{"compound": "Yb2MgSi2(110) surface", "space_group": "P4/mbm", "system": "top layer Yb, then Si", "method": "DFT (r2SCAN)", "E_vac − EF [eV]": 2.71}
{"compound": "HfFe4Al8(101) surface", "space_group": "I4/mmm", "system": "top layer Al, then Al and Fe2Al2", "method": "DFT (r2SCAN)", "E_vac − EF [eV]": 4.21}
{"compound": "ScRu3C(100) surface", "space_group": "Pm-3m", "system": "top layer Ru2C, then ScRu", "method": "DFT (r2SCAN)", "E_vac − EF [eV]": 4.95}
{"compound": "Ni2AlO4", "space_group": "Fd-3m", "system": "(100) surface, ending in Al over Ni2O4", "method": "DFT (r2SCAN)", "E_vac − EF [eV]": 5.56}